Calculated properties

| Formula | Space group | Case | Method | Remark | Result |
|---|---|---|---|---|---|
| interfacial Ni at coincident Mo(110)/Ti(0001) | - | 1 solute per 1.05 nm², 15:14 surface unit cell match, twist angle 0.4°, Ti strain 1.4% and -0.6% | PBEsol | not checked against measurements; an idealized interface, with no sites tried inside the Ti; the partner has distorted; may depend strongly on the coverage | segregation energy from a substitutional site in bulk Mo (negative if bound) (most stable site) -2.12 eV |
| In-Ga-Zn oxide (amorphous, 2:1:1 metal atomic ratio) | - | In atom (neighbours O at 2.13, 2.16, 2.17 and 2.28 Å; H at 1.75 Å; nearest metal Ga at 3.16 Å; 1.75 Å from the defect) at two interstitial H from a split H2 (charge 0; as one H on metal and a hydroxyl; the metals nearest to either H are In at 1.7 Å, Zn at 2.5 Å, Ga at 2.6 Å, In at 2.6 Å and Ga at 3.0 Å) | HSE06 ΔSCF on r2SCAN geometries | not checked against measurements; a learned potential made the glass; the structure isn't a minimum in HSE06 | core-level In 3d binding-energy shift (relative to its element's mean in the defect-free film) -0.16 eV |
| single Re atom on unsupported 1H-phase MoTe₂ monolayer with one Mo atom removed | - | - | rev-vdW-DF2 on r2SCAN+rVV10 geometries | the same calculation in r2SCAN+rVV10 missed its lab check | binding energy (at its deepest site, against the free atom, positive if bound) 10.34 eV; energy relative to the free atom (at the transition state for passing through) -4.42 eV; energy relative to an adatom on the pristine sheet (at its deepest site) -8.81 eV; energy relative to an adatom on the pristine sheet (at the transition state for passing through) -2.89 eV |
| pristine InAs (110) facet | - | surface In atom (bonded to 3 As, and to Cl of the adsorbate; 0.3 Å below the adsorbate-free surface's top heavy atom) beside the adsorbed product of the step TiCl4 → TiCl3* + Cl*, at a coverage of 0.64/nm² | r2SCAN ΔSCF on r2SCAN+rVV10 geometries | its lab check passed, but had no case like this; the product may have lower forms | core-level In 3d5/2 binding-energy shift (relative to the substrate's own line) 0.10 eV; initial-state part of the In 3d5/2 shift (relative to the substrate's own line) -0.17 eV; final-state (screening) part of the In 3d5/2 shift (relative to the substrate's own line) 0.27 eV |
| alpha-aluminum(III) oxide | R3̄c | substitutional nitrogen on the oxygen site neighboring substitutional silicon on the aluminum site, charge -2, C1 symmetry, atom: the defect's Si, with 1 N and 2 O as neighbours | r2SCAN | - | single-atom (Einstein) wavenumber (stiffest axis, with all other atoms held) 632 cm-1; single-atom (Einstein) wavenumber (middle axis, with all other atoms held) 523 cm-1; single-atom (Einstein) wavenumber (softest axis, with all other atoms held) 493 cm-1 |
| CH3 adsorbed on Ir(211) precovered with 1.6 (Cp) per nm² | - | 1.82 nm² cell | optB88-vdW//rev-vdW-DF2 | the same calculation in rev-vdW-DF2 missed its lab check on clean surfaces; the clean surface's cell may differ in width | change in adsorption energy from the clean surface (positive if weaker) 0.11 eV |
| 2H-moly disulfide | P6₃/mmc | substitutional rhenium on the molybdenum site, N↑ − N↓ equivalent to 0 μB at q = +1 and 1 μB at q = 0 | DD-r2SCAN | such values missed their lab check | vertical emission energy if radiative (electron capture at charge +1) 0.28 eV; vertical photoionization energy (electron release from charge 0) 0.64 eV; vertical emission energy if radiative (hole capture at charge 0) 0.73 eV; vertical photoionization energy (hole release from charge +1) 1.09 eV |
| Ni(cyclo[C(CHCH3)CHCHCHCH]) adsorbed on Ni-terminated δ-Ni2Si(100) (axes b < a < c) precovered with 15.3 Si per nm² | - | 1.05 nm² cell | RPBE//rev-vdW-DF2 | the same calculation in rev-vdW-DF2 missed its lab check on clean surfaces; it binds differently on the clean surface | change in adsorption energy from the clean surface (positive if weaker) 0.46 eV |
| hydroxylated monoclinic HfO2(-111), with 2.3 terminal OH and 2.3 bridging OH per nm² | - | band of the bend of OH bonded to two Hf (the highest in wavenumber of 6 such; one mode per cell) at the reacting site after the step O-H* + TaCl5 → O-TaCl4* + HCl, 1.3 nm² cell | r2SCAN+rVV10 | such values missed their lab check in r2SCAN+rVV10; the product may have lower forms | harmonic wavenumber 1091 cm-1; harmonic wavenumber with D in place of H 790 cm-1 |
| Ge(001)-(2×1):H | - | reaction AsH3(g) + H* → AsH2* + H2(g) (exchange with a surface group; the two bonds swap partners) at a surface Ge atom, 2.56 nm² simulation cell | transition-state theory on RPBE//r2SCAN+rVV10 | not checked against measurements | log10 of the rate of crossing the barrier in s⁻¹ (from the gas at 1 Torr, per free site, 300 °C) -13.1; log10 of the rate of crossing the barrier in s⁻¹ (from the gas at 1 Torr, per free site, 400 °C) -10.7; log10 of the rate of crossing the barrier in s⁻¹ (from the gas at 1 Torr, per free site, 500 °C) -8.8 |
| gaseous Nb(tBu)F4 | - | name: (tert-butyl)tetrafluoroniobium | binary-encounter-Bethe (BEB) theory on G0W0 levels//ωB97X-D3(BJ) | not checked against measurements | total electron-impact ionization cross section at 100 eV 19.6 Å²; total electron-impact ionization cross section at 200 eV 16.7 Å²; total electron-impact ionization cross section at 500 eV 10.4 Å²; total electron-impact ionization cross section at 1000 eV 6.47 Å² |
| a-GaZnO (Ga:Zn = 1:1) | - | Zn atom (bonded to 4 O; 3.78 Å from the defect) at interstitial H (charge +1; as a hydroxyl; nearest metals Ga at 2.4 Å, Zn at 2.5 Å, Ga at 2.6 Å, Zn at 3.1 Å and Zn at 3.1 Å) | LAK on r2SCAN geometries | such values missed their lab check; a learned potential made the glass; includes a lasting rearrangement of the glass | quadrupole coupling C_Q of ⁶⁷Zn 23.9 MHz |